LuNi<sub>0.75</sub>Co<sub>0.25</sub>O<sub>3</sub> in Pnma, random mixed crystal by r2SCAN+U → mean sizes of spin moments in atomic spheres (Co) 0.05 μB, mean sizes of spin moments in atomic spheres (Ni) 1.13 μB, mean sizes of spin moments in atomic spheres (O) 0.05 μB
Ga<sub>4</sub>Ca<sub>3</sub> in Immm, (101)-oriented surface, outermost layer Ca, subsurface Ga and, on the other side, outermost layer Ca, subsurface Ca and Ga by r²SCAN → mean surface energy 0.88 J/m², mean tensile surface stress averaged over directions -0.5 N/m
NbAlSr<sub>4</sub>O<sub>8</sub> in P2<sub>1</sub>/c, Al vacancy by r2SCAN with HSE06 band edges (remark: further charges may be stable) → transition level above valence band (+1/0) 1.53 eV, transition level below conduction band (+1/0) 3.07 eV, transition level above valence band (0/-1) 1.84 eV, transition level below conduction band (0/-1) 2.76 eV, transition level above valence band (-1/-3) 2.01 eV, transition level below conduction band (-1/-3) 2.59 eV
BiSbI6 in C2 by HSE → computed layer band gap 2.92 eV
AgK<sub>2</sub>SbS<sub>4</sub> in Pnn2, Sb-site Si, in the growth regime where the defect forms most readily by r2SCAN+rVV10 with HSE06 band edges (remark: further charges may be stable) → formation energy with Fermi level at valence band top (charge +1) 1.11 eV, formation energy with Fermi level at valence band top (charge 0) 0.51 eV, formation energy with Fermi level at valence band top (charge -1) 1.27 eV
RbLi₆(BO₃)₂F in Pnma, (031) face, 2 Li termination above Rb, from the bulk band edges by r²SCAN → electron affinity -0.11 eV
zinc blende InP, In-site Sn by HSE (remark: further charges may be stable) → transition level below conduction band (+1/0) 0.00 eV
TmNa<sub>2</sub>RbF<sub>6</sub> in R3, Na-site Ho, 3a site at (0, 0, 0.22) by r2SCAN with HSE06 band edges (remark: further charges may be stable) → unpaired electrons outside 4f shells (charge +2) 0.00, unpaired electrons outside 4f shells (charge 0) 0.00, unpaired electrons outside 4f shells (charge -1) 1
In<sub>3</sub>Sc<sub>2</sub>YSe<sub>6</sub> in C2/m, Sc vacancy by r2SCAN+rVV10 with HSE06 band edges → transition level above valence band (0/-1) 0.00 eV, transition level below conduction band (0/-1) 0.73 eV, transition level above valence band (-1/-2) 0.01 eV, transition level below conduction band (-1/-2) 0.72 eV, transition level above valence band (-2/-3) 0.02 eV, transition level below conduction band (-2/-3) 0.71 eV
In<sub>4</sub>HgAs<sub>4</sub>Se in R3m, As-site C, 3a position (0, 0, 0.25), optimal growth conditions for forming this defect by r2SCAN+rVV10 with HSE06 band edges → formation energy with Fermi level at valence band top (charge +1) 3.95 eV, formation energy with Fermi level at valence band top (charge 0) 3.39 eV, formation energy with Fermi level at valence band top (charge -1) 3.42 eV
monoclinic As<sub>2</sub>Se<sub>3</sub> in P2<sub>1</sub>/c, (021)-oriented surface, outermost layer 2 Se, subsurface As, from the bulk band edges by HSE → electron affinity 4.19 eV
WO<sub>3</sub> in P2<sub>1</sub>/c, W vacancy by r2SCAN with HSE06 band edges → unpaired electrons (charge +2) 0.00, unpaired electrons (charge +1) 1, unpaired electrons (charge 0) 0.00, unpaired electrons (charge -2) 2, unpaired electrons (charge -6) 0.00